Simulation summary

When magnesium cadmium sulfide (MgCd3S4) (space group P-43m) is calculated with DD-RSH-CAM with spin-orbit coupling, the computed Eg is 3.35 eV.
We ran r2SCAN+rVV10 on ZrTeS (space group P3m1) and found that its enthalpy of formation is -1.42 eV/atom.
When the (20-1) surface of Fe7Co4Ga (space group P-1) is calculated with r²SCAN, the work function Φ is 4.86 eV.
We ran r²SCAN on iron niobium telluride (FeNbTe3) (space group P2_1/m) and found that its volume per atom is 28.3 Å³ per atom.
When the (100) surface of Pd4Cu3Ge (space group I4/mmm) is calculated with r²SCAN (remark: on (100), nearest to Cu and Pd), the activation barrier Ea for CO2(ads) dissociation calculated with the r2SCAN functional is 1.27 eV, the ΔE‡_diss from CO2(g) (r²SCAN) is 1.143 eV, the energy of dissociatively adsorbed CO2 with adjacent fragments, using the r²SCAN functional is 0.47 eV and the ETS(CO2 dissociation, r²SCAN) is 1.14 eV.
We ran r²SCAN on LaNiRuGe2 (space group P4/nmm) and found that its enthalpy of formation is -0.71 eV/atom.
We ran PBE0 on yttrium scandium oxide (YSc3O6) (space group Ia-3) and found that its volume per atom is 12.6 Å³ per atom.
We ran r²SCAN on NbSn intermetallic (space group P2_13) (remark: −0.11 eV on another face) and found that its energy of hydrogen adsorption with the regularized-restored SCAN (r²SCAN) functional is -0.48 eV.